Within HSE06 at r2SCAN's lattice, nitrogen on the oxygen site complexed with the sodium interstitial (N_O–Na_i) in quartz (O2Si) [#154] (charge state +1, C1 symmetry) is found to have a mean distance from N to 2 Si neighbours (for the defect's N) of 1.723 Å.
Fluorine on the oxygen site complexed with a nitrogen antisite on the oxygen site (FO–NO) in sinoite (N2OSi2) (q = 0, point group Cs) was studied in r2SCAN meta-GGA, where its mean distance from N to 2 Si neighbours (for the defect's N) equals 1.615 Å, its mean distance from F to 2 Si neighbours (for the defect's F) equals 1.785 Å and its net spin moment equals 0 μB.